Simulation summary

Within DFT-r2SCAN, SrYIrO$_{6}$ [#163] is found to have a DOS at E$_{F}$ with SOC of 0.56 per eV per atom.
Within DFT-r2SCAN, CrNiIr [#11] is found to have a stiffness matrix element C$_{46}$ of -4.6 GPa.
ErCdGa [#189] was studied in DFT-r2SCAN, where its mean net atomic charge of Er from Bader analysis equals 1.49 e, its mean net atomic charge of Cd from Bader analysis equals -0.39 e and its mean net atomic charge of Ga from Bader analysis equals -1.10 e.
Tb$_{5}$C$_{2}$Br$_{9}$ [#14] was studied in r2SCAN+rVV10, where its Tb 5d orbital occupancy per atom equals 1.9, its C 2p orbital occupancy per atom equals 3.2, its Br 4p orbital occupancy per atom equals 5.3 and its centre of gravity of the occupied Br 4p states with respect to the top of the valence band equals -3.68 eV.
Cr$_{2}$RuSe$_{4}$ [#2] was studied in DFT-r2SCAN, where its formation energy relative to the convex hull equals 106 meV per atom, its cohesive energy equals 3.94 eV atom⁻¹ and its mass per unit volume equals 5.98 g/cm^3.
Ta$_{4}$AlC$_{2}$ [#63] was studied in DFT-r2SCAN, where its zz component of the Al electric-field-gradient tensor in its principal axis system equals -0.53 ×10²¹ V/m², its asymmetry parameter of the electric field gradient at Al equals 0.08, its Al quadrupolar coupling constant C$_{Q}$ (absolute value) equals 1.89 MHz, its position of the highest-frequency peak in the aluminum NQR spectrum equals 0.566 MHz, its zz component of the C electric-field-gradient tensor in its principal axis system equals -0.75 ×10²¹ V/m² and its asymmetry parameter of the electric field gradient at C equals 0.34.
TiMo$_{2}$Ge$_{6}$ [#21] was studied in DFT-r2SCAN, where its Ti 3d orbital occupancy per atom equals 3.1, its occupied Ti 3d band centre relative to E$_{F}$ equals -2.12 eV, its Mo 4d orbital occupancy per atom equals 5.5, its occupied Mo 4d band centre relative to E$_{F}$ equals -2.81 eV, its Ge 4s orbital occupancy per atom equals 1.3 and its occupied Ge 4s band centre relative to E$_{F}$ equals -9.13 eV.
Within DFT-r2SCAN, Sc6Pt5Al [P2/m] is found to have a ρλ figure of merit along the worst transport axis of 14.2 ×10⁻¹⁶ Ω m².